Crystal & Symmetry & Theory & Lowest optical phonon at the zone centre (negative if imaginary) [cm⁻¹] \\
\hline
Au$_2$CdSiSe$_4$ & No. 121 & PBEsol & -25.60 \\